Relaxed structures from a DFT study of interstitial O at the Σ5 (210)[001] symmetric tilt grain boundary in L12 Al3Sc

They can include metastable forms and reference structures, such as a clean host or a free molecule. Learned potentials proposed many of the starting structures, and made any amorphous part.

A slab (Al126OSc42), relaxed in r2SCAN with the first 24 atoms held:
169
Lattice="12.2598 0 0 0 9.1379 0 0 0 38.92" pbc="T T F"
Al 0.001 6.84 17.536
Al 4.088 6.84 17.536
Al 8.174 6.84 17.536
Al 2.044 8.568 18.208
Al 6.131 8.568 18.208
Al 10.217 8.568 18.208
Sc 0.001 3.914 18.576
Sc 4.088 3.914 18.576
Sc 8.174 3.914 18.576
Al 2.044 6.105 19.265
Al 6.131 6.105 19.265
Al 10.217 6.105 19.265
Al 2.044 1.536 19.653
Al 6.131 1.536 19.653
Al 10.217 1.536 19.653
Sc 0.001 8.483 20.342
Sc 4.088 8.483 20.342
Sc 8.174 8.483 20.342
Al 2.044 3.999 20.71
Al 6.131 3.999 20.71
Al 10.217 3.999 20.71
Al 0.001 2.271 21.382
Al 4.088 2.271 21.382
Al 8.174 2.271 21.382
O 2.04 9.075 5.991
Al 6.078 7.74 6.461
Al 10.258 7.741 6.461
Al 2.04 7.385 6.552
Sc 0.335 0.415 7.122
Sc 3.744 0.417 7.12
Sc 8.169 0.472 7.236
Al 2.036 4.968 7.389
Al 6.09 5.142 7.455
Al 10.245 5.144 7.454
Al 8.169 6.826 8.063
Al 6.089 2.292 8.215
Al 10.256 2.288 8.217
Al 4.092 6.806 8.18
Al 12.248 6.806 8.177
Al 2.041 2.318 8.424
Al 6.094 8.67 9.069
Al 10.247 8.67 9.069
Sc 8.171 4.136 9.187
Al 2.042 8.623 9.24
Sc 4.088 4.126 9.254
Sc 12.25 4.126 9.254
Al 4.099 1.358 10.036
Al 8.17 1.378 9.994
Al 12.243 1.358 10.037
Al 2.041 5.965 10.113
Al 6.134 5.966 10.117
Al 10.206 5.967 10.116
Al 2.041 3.201 11.038
Al 6.135 3.191 10.992
Al 10.206 3.19 10.994
Sc 8.17 7.792 10.995
Sc 12.245 7.778 11.049
Sc 4.095 7.778 11.051
Al 2.042 0.474 11.918
Al 6.129 0.478 11.892
Al 10.214 0.477 11.892
Al 8.171 5.041 11.933
Al 4.093 5.042 11.956
Al 12.247 5.042 11.957
Sc 4.089 2.304 12.847
Sc 8.171 2.29 12.817
Sc 12.253 2.303 12.847
Al 2.041 6.861 12.87
Al 6.139 6.863 12.855
Al 10.204 6.864 12.854
Al 2.041 4.127 13.813
Al 6.134 4.127 13.793
Al 10.207 4.126 13.793
Al 4.088 8.698 13.773
Al 8.171 8.694 13.756
Al 12.253 8.698 13.772
Al 2.041 1.373 14.65
Al 6.132 1.37 14.642
Al 10.21 1.37 14.643
Sc 4.089 5.963 14.719
Sc 8.171 5.966 14.717
Sc 12.253 5.963 14.72
Al 4.089 3.233 15.623
Al 8.172 3.232 15.613
Al 12.256 3.233 15.622
Al 2.041 7.78 15.588
Al 6.129 7.781 15.585
Al 10.212 7.781 15.585
Sc 4.088 0.469 16.506
Sc 8.173 0.466 16.507
Sc 12.258 0.468 16.506
Al 2.042 5.038 16.598
Al 6.131 5.037 16.595
Al 10.214 5.037 16.595
Al 2.043 2.371 17.193
Al 6.132 2.37 17.191
Al 10.215 2.37 17.192
Al 2.044 6.939 21.726
Al 6.13 6.939 21.726
Al 10.217 6.939 21.726
Al 2.042 0.469 22.322
Al 6.129 0.468 22.322
Al 10.215 0.469 22.322
Sc 0 5.036 22.412
Sc 4.086 5.036 22.412
Sc 8.173 5.036 22.412
Al 2.041 3.212 23.331
Al 6.127 3.212 23.332
Al 10.214 3.212 23.332
Al -0.001 7.801 23.299
Al 4.086 7.801 23.299
Al 8.172 7.801 23.299
Sc 4.084 1.396 24.198
Sc 8.171 1.396 24.198
Sc 12.258 1.396 24.197
Al 2.04 5.939 24.274
Al 6.127 5.939 24.274
Al 10.213 5.939 24.273
Al 2.041 8.698 25.119
Al 6.128 8.698 25.119
Al 10.214 8.698 25.119
Al 4.083 4.127 25.153
Al 8.17 4.127 25.153
Al 12.257 4.127 25.153
Al 2.041 2.298 26.059
Al 6.128 2.298 26.059
Al 10.214 2.298 26.059
Sc 4.084 6.869 26.08
Sc 8.171 6.869 26.08
Sc 12.257 6.869 26.08
Al 4.083 0.478 26.966
Al 8.17 0.478 26.966
Al 12.256 0.478 26.966
Al 2.041 5.046 27.012
Al 6.127 5.046 27.012
Al 10.214 5.046 27.012
Sc 4.083 3.22 27.901
Sc 8.17 3.221 27.901
Sc 12.256 3.22 27.901
Al 2.04 7.769 27.904
Al 6.127 7.769 27.904
Al 10.213 7.769 27.904
Al 2.039 1.397 28.791
Al 6.126 1.397 28.791
Al 10.212 1.397 28.791
Al 4.083 5.948 28.881
Al 8.17 5.948 28.881
Al 12.257 5.948 28.881
Sc 4.083 8.7 29.679
Sc 8.169 8.7 29.679
Sc 12.256 8.7 29.679
Al 2.04 4.09 29.799
Al 6.126 4.09 29.799
Al 10.213 4.09 29.799
Al 2.041 6.879 30.651
Al 6.128 6.879 30.651
Al 10.214 6.879 30.651
Al 4.082 2.243 30.806
Al 8.169 2.243 30.806
Al 12.256 2.243 30.807
Al 2.037 0.565 31.439
Al 6.124 0.565 31.439
Al 10.21 0.565 31.439
Sc 4.083 5.033 31.645
Sc 8.169 5.033 31.645
Sc 12.256 5.033 31.645
Al 2.038 3.151 32.426
Al 6.125 3.151 32.426
Al 10.211 3.152 32.426

A slab (Al126OSc42), relaxed in r2SCAN with the first 24 atoms held:
169
Lattice="12.2598 0 0 0 9.1379 0 0 0 38.92" pbc="T T F"
Al 0.001 6.84 17.536
Al 4.088 6.84 17.536
Al 8.174 6.84 17.536
Al 2.044 8.568 18.208
Al 6.131 8.568 18.208
Al 10.217 8.568 18.208
Sc 0.001 3.914 18.576
Sc 4.088 3.914 18.576
Sc 8.174 3.914 18.576
Al 2.044 6.105 19.265
Al 6.131 6.105 19.265
Al 10.217 6.105 19.265
Al 2.044 1.536 19.653
Al 6.131 1.536 19.653
Al 10.217 1.536 19.653
Sc 0.001 8.483 20.342
Sc 4.088 8.483 20.342
Sc 8.174 8.483 20.342
Al 2.044 3.999 20.71
Al 6.131 3.999 20.71
Al 10.217 3.999 20.71
Al 0.001 2.271 21.382
Al 4.088 2.271 21.382
Al 8.174 2.271 21.382
Al 2.038 7.721 6.492
Al 6.125 7.72 6.492
Al 10.211 7.721 6.492
Sc 4.083 0.465 7.273
Sc 8.169 0.464 7.273
Sc 12.256 0.465 7.273
Al 2.037 5.134 7.479
Al 6.124 5.134 7.479
Al 10.211 5.134 7.479
Al 4.082 6.812 8.112
Al 8.169 6.812 8.112
Al 12.256 6.812 8.112
Al 2.041 2.31 8.267
Al 6.128 2.31 8.267
Al 10.214 2.31 8.267
Al 2.04 8.659 9.119
Al 6.126 8.659 9.119
Al 10.213 8.659 9.119
Sc 4.083 4.131 9.239
Sc 8.169 4.131 9.239
Sc 12.256 4.131 9.239
Al 4.083 1.379 10.037
Al 8.17 1.379 10.037
Al 12.257 1.379 10.037
Al 2.039 5.966 10.127
Al 6.126 5.966 10.127
Al 10.213 5.966 10.127
Al 2.04 3.199 11.014
Al 6.127 3.199 11.014
Al 10.214 3.199 11.014
Sc 4.083 7.789 11.018
Sc 8.17 7.79 11.018
Sc 12.256 7.789 11.018
Al 2.041 0.477 11.906
Al 6.127 0.477 11.906
Al 10.214 0.477 11.906
Al 4.083 5.047 11.952
Al 8.17 5.047 11.952
Al 12.257 5.047 11.952
Sc 4.084 2.3 12.838
Sc 8.171 2.3 12.839
Sc 12.257 2.3 12.838
Al 2.041 6.867 12.859
Al 6.128 6.867 12.859
Al 10.214 6.867 12.859
Al 2.041 4.129 13.799
Al 6.128 4.129 13.799
Al 10.215 4.129 13.799
Al 4.084 8.696 13.765
Al 8.17 8.696 13.765
Al 12.257 8.696 13.765
Al 2.04 1.37 14.645
Al 6.127 1.37 14.645
Al 10.214 1.37 14.645
Sc 4.085 5.965 14.721
Sc 8.171 5.965 14.72
Sc 12.258 5.965 14.721
Al -0.001 3.232 15.619
Al 4.086 3.232 15.619
Al 8.172 3.233 15.619
Al 2.041 7.781 15.586
Al 6.128 7.781 15.586
Al 10.214 7.781 15.586
Sc 0 0.467 16.506
Sc 4.086 0.467 16.506
Sc 8.173 0.467 16.506
Al 2.042 5.037 16.596
Al 6.129 5.037 16.596
Al 10.215 5.037 16.596
Al 2.043 2.37 17.192
Al 6.13 2.37 17.192
Al 10.217 2.37 17.192
Al 2.044 6.937 21.725
Al 6.131 6.94 21.728
Al 10.216 6.94 21.728
Al 2.043 0.467 22.32
Al 6.132 0.469 22.322
Al 10.212 0.469 22.322
Sc 4.09 5.038 22.412
Sc 8.173 5.039 22.41
Sc 12.256 5.037 22.412
Al 2.041 3.214 23.328
Al 6.132 3.215 23.332
Al 10.209 3.215 23.333
Al 0.001 7.801 23.301
Al 4.084 7.801 23.301
Al 8.173 7.801 23.306
Sc 4.091 1.397 24.191
Sc 8.171 1.397 24.201
Sc 12.251 1.397 24.191
Al 2.041 5.939 24.271
Al 6.133 5.941 24.279
Al 10.209 5.941 24.279
Al 4.09 4.13 25.147
Al 12.252 4.13 25.147
Al 2.041 8.698 25.109
Al 6.134 8.696 25.125
Al 10.208 8.696 25.126
Al 8.171 4.13 25.164
Al 2.042 2.291 26.038
Al 6.14 2.3 26.061
Al 10.203 2.3 26.062
Sc 4.088 6.865 26.09
Sc 8.171 6.862 26.103
Sc 12.255 6.864 26.089
Al 4.098 0.482 26.939
Al 12.241 0.482 26.939
Al 8.171 0.477 26.984
Al 2.042 5.033 27.002
Al 6.132 5.048 27.035
Al 10.211 5.048 27.035
Sc 4.095 3.211 27.865
Sc 8.17 3.228 27.931
Sc 12.245 3.212 27.865
Al 2.041 7.791 27.858
Al 6.135 7.758 27.923
Al 10.208 7.758 27.922
Al 2.04 1.402 28.759
Al 6.133 1.407 28.796
Al 10.208 1.409 28.798
Al 0.043 5.935 28.932
Al 4.04 5.936 28.932
Al 8.17 5.946 28.923
Sc 4.088 8.723 29.619
Sc 12.252 8.722 29.622
Al 2.041 4.009 29.727
Sc 8.171 8.707 29.724
Al 6.08 4.12 29.846
Al 10.261 4.12 29.847
Al 2.042 7.05 30.635
Al 6.08 6.87 30.689
Al 10.265 6.867 30.687
Al 0.011 2.252 30.756
Al 4.068 2.25 30.755
Al 8.17 2.249 30.888
Al 2.033 0.541 31.401
Al 6.076 0.577 31.436
Al 10.26 0.58 31.44
Sc 8.17 5.041 31.678
Sc 0.336 5.065 31.805
Sc 3.748 5.063 31.807
O 2.043 6.133 32.17
Al 2.041 2.876 32.499
Al 6.056 3.184 32.452
Al 10.282 3.183 32.455

A slab (Al126OSc42), relaxed in r2SCAN with the first 24 atoms held:
169
Lattice="12.2598 0 0 0 9.1379 0 0 0 38.92" pbc="T T F"
Al 0.001 6.84 17.536
Al 4.088 6.84 17.536
Al 8.174 6.84 17.536
Al 2.044 8.568 18.208
Al 6.131 8.568 18.208
Al 10.217 8.568 18.208
Sc 0.001 3.914 18.576
Sc 4.088 3.914 18.576
Sc 8.174 3.914 18.576
Al 2.044 6.105 19.265
Al 6.131 6.105 19.265
Al 10.217 6.105 19.265
Al 2.044 1.536 19.653
Al 6.131 1.536 19.653
Al 10.217 1.536 19.653
Sc 0.001 8.483 20.342
Sc 4.088 8.483 20.342
Sc 8.174 8.483 20.342
Al 2.044 3.999 20.71
Al 6.131 3.999 20.71
Al 10.217 3.999 20.71
Al 0.001 2.271 21.382
Al 4.088 2.271 21.382
Al 8.174 2.271 21.382
Al 2.038 7.72 6.491
Al 6.125 7.72 6.491
Al 10.211 7.72 6.491
Sc 4.083 0.464 7.272
Sc 8.169 0.464 7.273
Sc 12.256 0.464 7.272
Al 2.037 5.134 7.479
Al 6.124 5.134 7.479
Al 10.211 5.133 7.479
Al 4.082 6.811 8.111
Al 8.169 6.811 8.111
Al 12.256 6.811 8.111
Al 2.041 2.31 8.267
Al 6.128 2.31 8.267
Al 10.214 2.31 8.267
Al 2.04 8.658 9.119
Al 6.127 8.658 9.119
Al 10.213 8.658 9.119
Sc 4.083 4.13 9.238
Sc 8.17 4.13 9.238
Sc 12.256 4.13 9.238
Al 4.084 1.379 10.037
Al 8.17 1.379 10.037
Al 12.257 1.379 10.037
Al 2.039 5.966 10.127
Al 6.126 5.966 10.127
Al 10.213 5.966 10.127
Al 2.041 3.199 11.014
Al 6.127 3.199 11.014
Al 10.214 3.199 11.014
Sc 4.083 7.789 11.018
Sc 8.17 7.789 11.017
Sc 12.256 7.789 11.018
Al 2.041 0.477 11.905
Al 6.128 0.477 11.905
Al 10.214 0.477 11.905
Al 4.083 5.046 11.951
Al 8.17 5.047 11.952
Al 12.257 5.046 11.951
Sc 4.084 2.299 12.838
Sc 8.171 2.299 12.838
Sc 12.257 2.299 12.838
Al 2.041 6.866 12.858
Al 6.128 6.866 12.858
Al 10.214 6.866 12.858
Al 2.041 4.128 13.799
Al 6.128 4.129 13.799
Al 10.215 4.129 13.799
Al 4.084 8.696 13.765
Al 8.171 8.695 13.765
Al 12.257 8.696 13.765
Al 2.04 1.37 14.644
Al 6.127 1.369 14.644
Al 10.214 1.37 14.644
Sc 4.085 5.965 14.72
Sc 8.171 5.965 14.72
Sc 12.258 5.965 14.72
Al -0.001 3.232 15.618
Al 4.086 3.232 15.618
Al 8.172 3.232 15.619
Al 2.041 7.78 15.587
Al 6.128 7.781 15.586
Al 10.214 7.781 15.586
Sc 0 0.467 16.506
Sc 4.086 0.467 16.506
Sc 8.173 0.467 16.506
Al 2.043 5.037 16.596
Al 6.129 5.037 16.596
Al 10.216 5.037 16.596
Al 2.044 2.369 17.192
Al 6.13 2.369 17.192
Al 10.217 2.369 17.192
Al 2.044 6.944 21.725
Al 6.132 6.943 21.726
Al 10.215 6.943 21.727
Al 2.042 0.475 22.32
Al 6.131 0.471 22.324
Al 10.214 0.472 22.324
Sc 4.088 5.041 22.407
Sc 8.173 5.037 22.407
Sc 12.258 5.041 22.408
Al 2.041 3.214 23.325
Al 6.129 3.215 23.333
Al 10.213 3.215 23.333
Al -0.001 7.807 23.3
Al 4.086 7.806 23.299
Al 8.172 7.804 23.303
Sc 0 1.4 24.203
Sc 4.083 1.4 24.202
Sc 8.171 1.395 24.209
Al 2.041 5.944 24.269
Al 6.132 5.943 24.273
Al 10.209 5.943 24.273
Al 4.086 4.132 25.147
Al 12.254 4.132 25.147
Al 2.041 8.707 25.131
Al 6.126 8.701 25.127
Al 10.217 8.701 25.127
Al 8.171 4.132 25.152
Al 2.042 2.303 26.057
Al 6.126 2.297 26.066
Al 10.216 2.297 26.066
Sc 4.09 6.869 26.072
Sc 8.171 6.878 26.089
Sc 12.252 6.869 26.073
Al 4.085 0.478 26.986
Al 8.17 0.479 26.976
Al 12.254 0.478 26.987
Al 6.136 5.049 27.002
Al 10.205 5.048 27.004
Al 2.041 5.057 27.008
Sc 4.087 3.24 27.89
Sc 8.169 3.219 27.9
Sc 12.254 3.24 27.891
Al 2.041 7.77 27.869
Al 6.106 7.776 27.929
Al 10.236 7.777 27.93
Al 2.04 1.406 28.749
Al 6.106 1.387 28.81
Al 10.233 1.388 28.809
Al 4.108 5.953 28.875
Al 8.169 5.953 28.876
Al 12.234 5.952 28.876
Sc 8.17 8.698 29.676
Al 2.04 4 29.821
Al 6.143 4.09 29.785
Al 10.195 4.088 29.785
Sc 0.108 8.681 29.781
Sc 3.972 8.681 29.78
Al 2.04 6.663 30.554
Al 6.129 6.9 30.665
Al 10.213 6.9 30.666
Al 8.17 2.231 30.799
Al 4.139 2.283 30.79
Al 12.199 2.283 30.792
O 2.037 8.279 31.275
Al 6.123 0.544 31.458
Al 10.212 0.545 31.457
Al 2.039 0.873 31.508
Sc 4.145 5.013 31.631
Sc 8.168 5.037 31.636
Sc 12.195 5.011 31.629
Al 6.155 3.142 32.431
Al 10.181 3.143 32.434
Al 2.039 3.264 32.521

A slab (Al126OSc42), relaxed in r2SCAN with the first 24 atoms held:
169
Lattice="12.2598 0 0 0 9.1379 0 0 0 38.92" pbc="T T F"
Al 0.001 6.84 17.536
Al 4.088 6.84 17.536
Al 8.174 6.84 17.536
Al 2.044 8.568 18.208
Al 6.131 8.568 18.208
Al 10.217 8.568 18.208
Sc 0.001 3.914 18.576
Sc 4.088 3.914 18.576
Sc 8.174 3.914 18.576
Al 2.044 6.105 19.265
Al 6.131 6.105 19.265
Al 10.217 6.105 19.265
Al 2.044 1.536 19.653
Al 6.131 1.536 19.653
Al 10.217 1.536 19.653
Sc 0.001 8.483 20.342
Sc 4.088 8.483 20.342
Sc 8.174 8.483 20.342
Al 2.044 3.999 20.71
Al 6.131 3.999 20.71
Al 10.217 3.999 20.71
Al 0.001 2.271 21.382
Al 4.088 2.271 21.382
Al 8.174 2.271 21.382
Al 6.507 7.501 6.282
Al 10.29 7.645 6.479
Al 1.844 7.671 6.485
Sc 3.951 0.485 7.207
Sc 8.339 0.462 7.237
Sc 12.231 0.485 7.299
Al 6.172 5.013 7.362
Al 1.993 5.128 7.449
Al 10.241 5.098 7.465
O 5.114 7.956 7.478
Al 6.158 2.26 8.184
Al 3.964 6.72 8.194
Al 8.271 6.809 8.197
Al 12.234 6.812 8.207
Al 2.001 2.321 8.293
Al 10.239 2.329 8.291
Al 6.13 8.671 9.005
Al 2.024 8.628 9.126
Sc 4.085 4.115 9.2
Sc 8.185 4.112 9.241
Al 10.24 8.643 9.151
Sc 0.005 4.125 9.271
Al 4.1 1.356 10.001
Al 8.185 1.375 10.024
Al 12.255 1.376 10.071
Al 6.117 5.949 10.075
Al 2.038 5.953 10.146
Al 10.217 5.963 10.136
Al 2.05 3.195 11.018
Al 6.122 3.186 10.984
Al 10.213 3.199 11.031
Sc 4.086 7.784 11.031
Sc 8.153 7.795 10.998
Sc 0.005 7.787 11.051
Al 2.047 0.478 11.908
Al 6.131 0.471 11.897
Al 10.212 0.47 11.919
Al 4.092 5.032 11.937
Al 8.168 5.051 11.948
Al 0 5.045 11.972
Sc 0.002 2.301 12.849
Sc 4.093 2.29 12.828
Sc 8.166 2.304 12.835
Al 6.129 6.864 12.842
Al 2.047 6.862 12.869
Al 10.209 6.866 12.862
Al 2.048 4.125 13.802
Al 6.127 4.125 13.79
Al 10.212 4.129 13.801
Al 4.09 8.695 13.765
Al 8.168 8.696 13.759
Al 12.257 8.697 13.776
Al 2.047 1.37 14.646
Al 6.129 1.368 14.641
Al 10.211 1.371 14.646
Sc 0 5.964 14.725
Sc 4.09 5.964 14.714
Sc 8.165 5.965 14.716
Al 0.001 3.234 15.623
Al 4.088 3.231 15.615
Al 8.17 3.233 15.617
Al 2.045 7.779 15.589
Al 6.128 7.783 15.582
Al 10.211 7.78 15.587
Sc 0 0.468 16.507
Sc 4.089 0.467 16.505
Sc 8.172 0.468 16.505
Al 2.045 5.037 16.596
Al 6.129 5.038 16.594
Al 10.214 5.038 16.596
Al 2.046 2.37 17.192
Al 6.13 2.369 17.192
Al 10.215 2.37 17.193
Al 2.043 6.939 21.726
Al 6.13 6.939 21.726
Al 10.217 6.939 21.726
Al 2.042 0.468 22.322
Al 6.129 0.469 22.322
Al 10.216 0.468 22.322
Sc 0 5.036 22.412
Sc 4.086 5.037 22.411
Sc 8.173 5.036 22.412
Al 2.041 3.212 23.332
Al 6.128 3.212 23.332
Al 10.214 3.213 23.332
Al -0.001 7.802 23.299
Al 4.086 7.802 23.299
Al 8.173 7.801 23.299
Sc 4.084 1.396 24.197
Sc 8.171 1.396 24.198
Sc 12.258 1.396 24.198
Al 2.04 5.939 24.273
Al 6.127 5.939 24.273
Al 10.214 5.939 24.274
Al 2.041 8.698 25.119
Al 6.128 8.698 25.119
Al 10.215 8.698 25.119
Al 4.084 4.127 25.152
Al 8.17 4.127 25.153
Al 12.257 4.127 25.153
Al 2.041 2.298 26.059
Al 6.128 2.298 26.059
Al 10.214 2.298 26.059
Sc 4.084 6.869 26.079
Sc 8.171 6.869 26.08
Sc 12.257 6.869 26.08
Al 4.083 0.478 26.966
Al 8.17 0.478 26.966
Al 12.257 0.478 26.966
Al 2.041 5.047 27.012
Al 6.127 5.047 27.012
Al 10.214 5.047 27.012
Sc 4.083 3.221 27.9
Sc 8.17 3.221 27.9
Sc 12.256 3.221 27.901
Al 2.04 7.769 27.904
Al 6.127 7.769 27.903
Al 10.214 7.769 27.904
Al 2.039 1.398 28.791
Al 6.126 1.398 28.791
Al 10.213 1.398 28.791
Al 4.083 5.949 28.881
Al 8.17 5.949 28.881
Al 12.257 5.949 28.881
Sc 4.083 8.7 29.679
Sc 8.17 8.7 29.679
Sc 12.256 8.7 29.68
Al 2.04 4.09 29.799
Al 6.126 4.09 29.799
Al 10.213 4.09 29.799
Al 2.041 6.879 30.651
Al 6.128 6.88 30.651
Al 10.214 6.88 30.651
Al 4.082 2.243 30.806
Al 8.169 2.243 30.806
Al 12.256 2.243 30.807
Al 2.037 0.565 31.439
Al 6.124 0.565 31.439
Al 10.21 0.565 31.439
Sc 4.083 5.034 31.645
Sc 8.169 5.034 31.645
Sc 12.256 5.034 31.645
Al 2.038 3.152 32.426
Al 6.125 3.152 32.426
Al 10.211 3.152 32.426

A slab (Al126OSc42), relaxed in r2SCAN with the first 24 atoms held:
169
Lattice="12.2598 0 0 0 9.1379 0 0 0 38.92" pbc="T T F"
Al 0.001 6.84 17.536
Al 4.088 6.84 17.536
Al 8.174 6.84 17.536
Al 2.044 8.568 18.208
Al 6.131 8.568 18.208
Al 10.217 8.568 18.208
Sc 0.001 3.914 18.576
Sc 4.088 3.914 18.576
Sc 8.174 3.914 18.576
Al 2.044 6.105 19.265
Al 6.131 6.105 19.265
Al 10.217 6.105 19.265
Al 2.044 1.536 19.653
Al 6.131 1.536 19.653
Al 10.217 1.536 19.653
Sc 0.001 8.483 20.342
Sc 4.088 8.483 20.342
Sc 8.174 8.483 20.342
Al 2.044 3.999 20.71
Al 6.131 3.999 20.71
Al 10.217 3.999 20.71
Al 0.001 2.271 21.382
Al 4.088 2.271 21.382
Al 8.174 2.271 21.382
Al 2.038 7.72 6.491
Al 6.125 7.72 6.491
Al 10.211 7.72 6.491
Sc 4.082 0.464 7.272
Sc 8.169 0.464 7.272
Sc 12.256 0.464 7.272
Al 2.037 5.133 7.479
Al 6.124 5.133 7.479
Al 10.21 5.133 7.479
Al 4.082 6.811 8.111
Al 8.169 6.811 8.111
Al 12.255 6.811 8.111
Al 2.041 2.31 8.267
Al 6.128 2.31 8.267
Al 10.214 2.31 8.267
Al 2.04 8.658 9.119
Al 6.126 8.658 9.119
Al 10.213 8.658 9.119
Sc 4.083 4.13 9.238
Sc 8.169 4.13 9.238
Sc 12.256 4.13 9.238
Al 4.083 1.379 10.037
Al 8.17 1.379 10.037
Al 12.257 1.379 10.036
Al 2.039 5.966 10.127
Al 6.126 5.966 10.127
Al 10.212 5.966 10.126
Al 2.04 3.199 11.014
Al 6.127 3.199 11.014
Al 10.213 3.199 11.014
Sc 4.083 7.789 11.017
Sc 8.17 7.789 11.017
Sc 12.256 7.789 11.017
Al 2.041 0.477 11.905
Al 6.127 0.477 11.905
Al 10.214 0.477 11.905
Al 4.083 5.047 11.951
Al 8.17 5.047 11.951
Al 12.256 5.047 11.951
Sc 4.084 2.3 12.838
Sc 8.171 2.3 12.838
Sc 12.257 2.299 12.838
Al 2.041 6.866 12.858
Al 6.128 6.867 12.858
Al 10.214 6.866 12.858
Al 2.041 4.129 13.799
Al 6.128 4.129 13.799
Al 10.214 4.129 13.799
Al 4.084 8.695 13.765
Al 8.17 8.696 13.765
Al 12.257 8.695 13.764
Al 2.04 1.369 14.644
Al 6.127 1.369 14.644
Al 10.213 1.37 14.644
Sc 4.085 5.964 14.72
Sc 8.171 5.965 14.72
Sc 12.258 5.964 14.721
Al -0.001 3.232 15.618
Al 4.086 3.231 15.619
Al 8.173 3.232 15.619
Al 2.041 7.781 15.586
Al 6.127 7.781 15.586
Al 10.214 7.781 15.586
Sc 0 0.466 16.505
Sc 4.086 0.467 16.506
Sc 8.173 0.467 16.506
Al 2.043 5.037 16.596
Al 6.129 5.037 16.596
Al 10.215 5.037 16.596
Al 2.043 2.369 17.192
Al 6.13 2.369 17.192
Al 10.217 2.369 17.192
Al 2.045 6.937 21.723
Al 6.131 6.939 21.727
Al 10.214 6.938 21.727
Al 2.045 0.467 22.319
Al 6.131 0.469 22.323
Al 10.211 0.469 22.321
Sc 4.092 5.037 22.413
Sc 8.171 5.036 22.415
Sc 12.257 5.038 22.414
Al 2.045 3.209 23.326
Al 6.131 3.213 23.337
Al 10.207 3.212 23.331
Al 0.001 7.803 23.297
Al 4.086 7.801 23.301
Al 8.171 7.801 23.305
Sc 4.093 1.394 24.2
Sc 8.169 1.395 24.209
Sc 12.252 1.396 24.185
Al 2.044 5.941 24.268
Al 6.132 5.94 24.282
Al 10.208 5.943 24.276
Al 4.091 4.128 25.148
Al 12.252 4.13 25.138
Al 2.042 8.699 25.118
Al 6.128 8.696 25.134
Al 10.21 8.695 25.128
Al 8.172 4.129 25.168
Al 2.046 2.284 26.033
Al 6.136 2.293 26.074
Al 10.203 2.295 26.063
Sc 0 6.87 26.075
Sc 4.085 6.87 26.088
Sc 8.169 6.872 26.1
Al 12.243 0.477 26.941
Al 4.104 0.471 26.968
Al 8.161 0.476 26.992
Al 2.049 5.033 26.981
Al 6.13 5.048 27.023
Al 10.208 5.055 27.023
Sc 12.248 3.222 27.837
Sc 4.104 3.206 27.873
Sc 8.165 3.226 27.937
Al 2.037 7.79 27.885
Al 6.119 7.766 27.943
Al 10.22 7.766 27.922
Al 2.039 1.385 28.75
Al 6.122 1.397 28.844
Al 10.206 1.399 28.803
Al 8.162 5.949 28.906
Al 0.046 5.955 28.887
Al 4.045 5.951 28.901
Al 2.06 4.022 29.644
Sc 0.004 8.712 29.67
Sc 4.042 8.718 29.713
Sc 8.182 8.683 29.724
Al 6.103 4.119 29.824
Al 10.246 4.131 29.777
Al 12.245 2.309 30.51
Al 10.27 6.838 30.69
Al 6.082 6.873 30.71
Al 2.022 7 30.743
Al 4.069 2.264 30.792
Al 8.179 2.222 30.857
Al 10.205 0.496 31.505
Al 2.027 0.608 31.54
Al 6.111 0.569 31.475
Sc 0.25 4.964 31.652
Sc 3.863 5.048 31.659
Sc 8.19 5.022 31.652
O 2.029 5.844 32.157
Al 10.295 3.135 32.442
Al 6.066 3.17 32.419
Al 12.245 1.39 32.965
